First-principles data

Sc2InN (scandium indium nitride) (P63/mmc)
functional: r²SCAN
theoretical density: 5.29 g/cm3
ΔE vs. competing phases: 39 meV atom⁻¹
electronic DOS g(E_F): 0.54 per eV per atom

chalcopyrite ZnSiAs2 (I-42d)
functional: PBEsol, with HSE06's band energies
hole weighted mobility μ_w: 140 cm² V⁻¹ s⁻¹
in-plane hole mobility (ab plane of a tetragonal, trigonal or hexagonal crystal): 550 cm² V⁻¹ s⁻¹

TiMn (Pm-3m)
functional: r2SCAN+DMFT at 600 K with a fixed double counting, paramagnetic, with an assumed rate for phonons
remark: with mostly assumed scattering
paramagnetic-state thermoelectric power at 600 K from dynamical mean-field theory: -9 uV/K

Ti-Nb-Ir compound Ti3NbIr2 (P4mm)
functional: r²SCAN
K_0: 204 GPa

CoRu3 (Pm-3m)
functional: r²SCAN
K_0: 286 GPa

ThOs4B4 (thorium osmium boride) (P42/n)
functional: HSE06
calculated E_g: 0.00 eV

YZn11Al (Imm2)
functional: r²SCAN
enthalpy of formation: -0.22 eV/atom

Cs3Ag3P2 (cesium silver phosphide) (R-3m)
functional: full matrix elements in PBEsol, on HSE06's bands
μ_h from full matrix elements: 5 cm² V⁻¹ s⁻¹